When SbB4P3As2 in R3m, #160 (pressurized to 6 GPa) is calculated with r2SCAN meta-GGA (remark: without LO-TO splitting), the highest optical phonon frequency at Γ is 807 cm^-1.